## tetragonal (P42/nmc) Hf0.5Zr0.5O2 with Lu on 6.25% of the cation sites and compensating vacancies on 1.56% of the O sites, clamped to the polar phase's (001) plane at -2% biaxial strain, in its own lowest orientation, one quasi-random Hf15Zr15Lu2O63 cell
r2SCAN+rVV10 results
effective coordination number of Lu: 7.6
mean bond length of Lu: 2.269 Å
effective coordination number of Hf: 6.7
mean bond length of Hf: 2.129 Å
effective coordination number of Zr: 7.0
mean bond length of Zr: 2.153 Å

## I adsorbed on the Si-terminated (112) surface of tetragonal MoSi2 with 14.5 preadsorbed O atoms per nm², A = 1.24 nm²
rev-vdW-DF2 results
remark: the surface itself rearranges; the layer has a lower arrangement that the search missed; may include a further rebuilding of the surface
shortest bond from adsorbate I to surface Si: 2.41 Å

## InGaZnO4 (P2/m), Mg_Zn–Si_Ga center, Ga and Zn ordered in rows, charge +1, atom: Si with 4 O at 1.63 to 1.68 Å, part of the defect
r2SCAN ΔSCF results
remark: such values missed their lab check; the frozen core may make Si's shifts 10 to 20% too large
core-level Si 2p binding-energy shift (relative to Si on Ga's site at charge +1): 0.00 eV
initial-state part of the Si 2p shift (relative to Si on Ga's site at charge +1): -0.03 eV
final-state (screening) part of the Si 2p shift (relative to Si on Ga's site at charge +1): 0.03 eV

## an isolated pair of neutral Co and Re atoms, lowest electronic state found, relative to the separate atoms
scalar-relativistic Hartree-Fock results
remark: not checked against measurements
interaction energy (0.3 Å apart): 11014.6 eV
interaction energy (0.35 Å apart): 7272.3 eV
interaction energy (0.4 Å apart): 4902.4 eV
interaction energy (0.45 Å apart): 3417.4 eV
interaction energy (0.5 Å apart): 2449.6 eV
interaction energy (0.6 Å apart): 1316.9 eV

## CuAu-I GaAlAs2, Sc_Ga, chemically ordered alloy, elemental reservoirs (Δμi = 0 for all species)
rev-vdW-DF2 with HSE06 band edges results
remark: not checked against measurements
formation energy with Fermi level in mid gap: -0.55 eV
most stable charge with Fermi level in mid gap: 0.00 e

## TiSi2 (Cmcm), Si-rich by 0.2 at.%
r2SCAN + dilute-defect thermodynamics results
remark: this method missed its lab check on diffusion in compounds
effective activation energy at 300 °C of diffusion by the Si vacancy, formation plus migration (along a): 2.30 eV
effective activation energy at 300 °C of diffusion by the Si interstitial, formation plus migration (along a): 4.62 eV

## Ir substituting for one Ni atom at a depth of 1.7 Å in Ni/Si-terminated NiSi(111), b < a < c setting
r2SCAN+rVV10 on rescaled rev-vdW-DF2 geometries results
remark: the same calculation in rev-vdW-DF2 missed its lab check on pure metals
substitution energy (Ir taken from solid Ir, Ni returned to ferromagnetic solid Ni): -0.56 eV
segregation energy (from the like site 4.0 Å deep, negative if this site is favored): -0.13 eV

## fluorinated bixbyite Y2O3(111), F areal density 3.1 × 10¹⁴ cm⁻², reaction Y(acac)* + F* + Hacac(g) → Y(acac)2* + HF(g) at a top Y atom (originally bonded to 3 O and 3 F), cell area 1.94 nm²
HSE06-D3(BJ)//r2SCAN+rVV10 results
remark: not checked against measurements; a state may be metastable
reaction energy of the ligand's uptake: 0.05 eV

## c-Si, vacancy-mediated As diffusion on the Si sublattice, path: the lowest for long-range travel, charge 0
DD-r2SCAN results
migration barrier: 1.21 eV

## non-crystalline In-Ga oxide of metal composition In:Ga = 1:1, In atom (with a share of the trapped electrons; neighbours O at 2.06, 2.12, 2.12 and 2.42 Å; nearest metal In at 3.03 Å; 1.76 Å from the defect) at an O vacancy (charge 0; the missing O was bonded to 3 In; nearest metals In at 1.8 Å, In at 2.0 Å, In at 2.0 Å, Ga at 3.2 Å and In at 3.6 Å)
r²SCAN results
remark: not checked against measurements; a learned potential made the glass; with the core hole its sign may differ
initial-state In 1s binding-energy shift (relative to its element's mean in the defect-free film): 0.32 eV
initial-state In 1s binding-energy shift (relative to the same atom without the defect): 0.66 eV

## Ru2Si (Pnma), suspended (001)-oriented film, 0.99 nm in thickness,, 16-atomic-layer slab, both surfaces Si-terminated, unrelaxed spacing of 0.24 Å to the subsurface Ru layer, T = 300 K, transport along [100]
PBEsol on rescaled r2SCAN geometries results
remark: not checked against measurements
ballistic conductance per width (Fermi level shifted by -0.2 eV): 5.05 G₀/nm
ballistic conductance per width (Fermi level shifted by -0.1 eV): 5.39 G₀/nm
ballistic conductance per width (Fermi level shifted by +0.1 eV): 5.45 G₀/nm
ballistic conductance per width (Fermi level shifted by +0.2 eV): 5.50 G₀/nm

## the gas-phase insertion SiH4 + GeH2 → GeH3SiH3
transition-state theory with Eckart tunneling on PW6B95-D3(BJ)//ωB97X-D3(BJ) results
remark: the same calculation in ωB97M-V missed its lab check on rates; overstated, as the saddle lies below the reactants; may be far slower at low pressure
log10 of the rate constant in cm³ molecule⁻¹ s⁻¹ (100 °C, high-pressure limit): -9.9
log10 of the rate constant in cm³ molecule⁻¹ s⁻¹ (200 °C, high-pressure limit): -10.3
log10 of the rate constant in cm³ molecule⁻¹ s⁻¹ (300 °C, high-pressure limit): -10.6
log10 of the rate constant in cm³ molecule⁻¹ s⁻¹ (400 °C, high-pressure limit): -10.7

## amorphous In-Ga-Zn oxide (In:Ga:Zn = 2:1:1), O atom (bonded to 2 In and 1 Zn at 1.89 to 2.12 Å), defect-free, quenched sample 7
r²SCAN results
remark: such values missed their lab check; a learned potential made the glass
quadrupole coupling C_Q of ¹⁷O: 4.08 MHz
field-gradient asymmetry η: 0.60

## substrate-free ultrathin film of anatase-type TiO2 (parent space group I41/amd, (001) orientation, 6 cation layers), 2×2 in-plane cell, uptake of 3 HF per face per 57 Å²
r2SCAN+rVV10 results
remark: not checked against measurements
mean cation Bader charge in cation layer 1 (counted from the surface, mean of both faces): 2.37 e
mean cation Bader charge in cation layer 2 (counted from the surface, mean of both faces): 2.36 e
mean cation Bader charge in cation layer 3 (counted from the surface, mean of both faces): 2.36 e

## Pt2Mo-type VNi2 (Immm)
r2SCAN + SOC results
remark: not checked against measurements
ballistic conductance per area (across the (111) plane): 1.33 ×10¹⁵ S/m²
ballistic conductance per area (mean over all planes): 1.10 ×10¹⁵ S/m²

## the gas-phase dissociative electron attachment e⁻ + RhOCl2 → RhOCl + Cl⁻
B2GP-PLYP-D3(BJ)//ωB97X-D3(BJ) results
remark: not checked against measurements
thermochemical threshold energy at 0 K: -0.53 eV

## otherwise bare Si0.5Ge0.5(001)-2×1, reaction H* + H* → H2(g) (recombinative desorption) at neighbouring atoms of two dimers in one row (Si-H and Si-H), surface supercell of 2.46 nm²
HSE06-D3(BJ)//r2SCAN+rVV10 results
remark: not checked against measurements; one random arrangement of the alloy
reaction energy (to the separated products): 1.76 eV
reaction energy (to the adsorbed products, before desorption): 1.66 eV
desorption energy of the gaseous product: 0.11 eV

## IrGa2 (Cmcm), relaxed using the r2SCAN functional, a the shortest axis and b the longest
HSE06 + Boltzmann transport with a constant relaxation time results
remark: the same calculation in r2SCAN missed its lab check on Hall coefficients for a constant mean free path; the mean Hall coefficient's sign depends on the scattering that is assumed; so anisotropic that a polycrystal's value can lie far from the mean
ordinary weak-field Hall coefficient at 295 K (negative if electron-like) (field along a): -7.49 ×10⁻¹⁰ m³/C
ordinary weak-field Hall coefficient at 295 K (negative if electron-like) (field along b): 3.16 ×10⁻¹⁰ m³/C
ordinary weak-field Hall coefficient at 295 K (negative if electron-like) (field along c): 2.65 ×10⁻¹⁰ m³/C
ordinary weak-field Hall coefficient at 295 K (negative if electron-like) (averaged over directions): -0.560 ×10⁻¹⁰ m³/C

## CH3CH2CH2C adsorbed on Al/Ir-terminated IrAl(110)
rev-vdW-DF2 results
net Bader charge on the adsorbate: -0.33 e
work function change on adsorption (one adsorbate per 1.02 nm²): -0.62 eV
highest harmonic wavenumber of the adsorbate: 3008 cm-1

## polar orthorhombic (Pca21) HfO2 with uncompensated vacancies on 1.56% of the O sites, (111) film at +2% biaxial strain, Hf32O63 cell, uniform polarization reversal with the polar and spacer layers swapping roles
r2SCAN+rVV10 results
mean travel of the anions relative to the cations: 0.537 Å
effective charge of an anion over its travel: -1.96 e

## In-Ga-Zn oxide (amorphous, 1:3:6 metal atomic ratio), O atom (of a hydroxyl; neighbours Zn at 1.99 Å (which has 5 O), Zn at 2.00 Å (5 O), Ga at 2.21 Å (5 O); H at 0.989 Å; 0.99 Å from the defect) at interstitial H (charge -1; as a hydroxyl; nearest metals Zn at 2.4 Å, Zn at 2.4 Å, Zn at 2.6 Å, Ga at 2.7 Å and Ga at 2.8 Å)
r2SCAN ΔSCF results
remark: a learned potential made the glass; metals trap two of the electrons, and in HSE06 such forms are almost never as stable as charge +1; includes a lasting rearrangement of the glass; without the cell's charged background, about 0.2 eV higher per unit of positive charge
core-level O 1s binding-energy shift (relative to its element's mean in the defect-free film): 0.47 eV

## the reaction CHCHCHO* → CHCHCO* + H* on Cu(111)
harmonic transition-state theory on optB88-vdW//rev-vdW-DF2 results
remark: the same calculation in rev-vdW-DF2 missed its lab check on barriers
log10 of the forward rate constant in s⁻¹ (200 °C): 4.3
log10 of the forward rate constant in s⁻¹ (300 °C): 5.9
log10 of the forward rate constant in s⁻¹ (400 °C): 7.0
log10 of the backward rate constant in s⁻¹ (300 °C, per site at unit coverages): 9.4

## β-Ga2O3, V_O, 3-fold Ga-coordinated O site, mean distance 1.91 Å, total magnetic moment 1 μB for q = +1 and 0 μB for q = 0, metastable configuration for q = 0
r²SCAN results
remark: one charge is never the lowest (negative U); from an extrapolated curve; such barriers missed their lab check, and real ones can be far lower
classical capture barrier from the configuration-coordinate curves (electron capture at charge +1): 0.00 eV

## (SH + H)/Ge(100)-(2×1) (one pair per dimer, all SH on one side of the row)
r2SCAN ΔSCF on r2SCAN+rVV10 geometries results
remark: its lab check passed, but had no case like this; a 3p hole stands in for the 3d one
core-level Ge 3d5/2 binding energy (interior line, about 6 Å deep, from the vacuum level, calibrated to one measured line): 34.16 eV

## the gas-phase dissociative electron attachment e⁻ + TaClBr4 → TaClBr3 + Br⁻
PBE0-D3(BJ)//ωB97X-D3(BJ) results
remark: not checked against measurements
thermochemical threshold energy at 0 K: -0.36 eV

## W native oxide, modeled as a-WO3 with 4.1 OH/nm², reaction Hf(OtBu)4 → Hf(OtBu)3* + OtBu* (Hf(OtBu)4 = tetrakis(tert-butoxo)hafnium), 1.46 nm² periodic slab, gas held at 10 Pa
transition-state theory on HSE06-D3(BJ)//r2SCAN+rVV10 results
remark: r2SCAN+rVV10 missed its lab check on sticking probabilities; a higher saddle may lie on the way; one patch of a glass that a learned potential made; with estimated vibrations
log10 of the rate constant of the reaction from the adsorbed state in s⁻¹ (250 °C): 11.1

## regular In-O bond near the interface of amorphous Al2O3 on bixbyite In2O3(001), 0.6 Å into the bixbyite In2O3 from interface 2, total charge 0, reaction: In-O + H2 → In-H + H-O
HISS results
remark: one path at one site in one model; not checked against measurements
forward barrier: 1.38 eV
reverse barrier: 0.12 eV
reaction energy (final less initial state): 1.26 eV

## alpha-quartz GeO2, F_O, charge -1, atom: F with 1 Ge at 1.88 Å, part of the defect
HSE06 ΔSCF on r2SCAN geometries results
remark: such values missed their lab check, which had only other elements
core-level F 1s binding-energy shift (relative to F on O's site at charge +1): -5.17 eV

## NiAl (Pm-3m), P_i migration, P_PH3 = P_H2 = 1 bar, hypothetical dilute solution with compound formation suppressed
RPBE + harmonic transition-state theory on rescaled r2SCAN geometries and vibrations results
remark: not checked against measurements
log10 of the permeability in atoms/(m s) (100 °C): -30.8
log10 of the permeability in atoms/(m s) (400 °C): -6.7
log10 of the permeability in atoms/(m s) (800 °C): 4.5

## In-Ga-Zn oxide (amorphous, 2:1:3 metal atomic ratio), Zn atom (bonded to 4 O; 3.50 Å from the defect) (the lower in shift of 2 such) at interstitial H (charge -1; as H on metal; nearest metals In at 1.8 Å, In at 2.5 Å, In at 2.9 Å, In at 3.2 Å and Zn at 3.3 Å)
r²SCAN results
remark: not checked against measurements; a learned potential made the glass; usually not the lowest form at this charge; without the cell's charged background, about 0.2 eV higher per unit of positive charge; with the core hole its sign may differ
initial-state Zn 1s binding-energy shift (relative to its element's mean in the defect-free film): 0.04 eV
initial-state Zn 1s binding-energy shift (relative to the same atom without the defect): 0.25 eV

## Rh(211): cyclo[CH2CH2CH2CH2CH2CH2CH2CH]* → cyclo[CH2CH2CH2CH2CH2CH2CHCH]* + H*
harmonic transition-state theory on r2SCAN+rVV10//rev-vdW-DF2 results
remark: the same calculation in rev-vdW-DF2 missed its lab check on barriers; the slab's lower magnetic state isn't used
log10 of the forward rate constant in s⁻¹ (200 °C): 13.0
log10 of the forward rate constant in s⁻¹ (300 °C): 13.1
log10 of the forward rate constant in s⁻¹ (400 °C): 13.1
log10 of the backward rate constant in s⁻¹ (300 °C, per site at unit coverages): 5.9

## polar orthorhombic (Pca21) HfO2 with Cd on 9.38% of the cation sites and compensating vacancies on 4.69% of the O sites, stress-free, one quasi-random Hf29Cd3O61 cell, uniform polarization reversal with oxygen crossing the cation planes, through Pbcm
r2SCAN+rVV10 results
remark: includes an atom's hop to another site
mean travel of the anions relative to the cations: 0.748 Å
effective charge of an anion over its travel: -2.01 e